Formula; Method; d_min(C–Ru), adsorbate C to surface Ru [Å]; Largest C-H bond length inside the adsorbate [Å]; Maximum C–C bond distance in the adsorbate [Å]
CH₂C(CH)CH₂/Ru(0001) adsorption system; rev-vdW-DF2; 2.02; 1.14; 1.47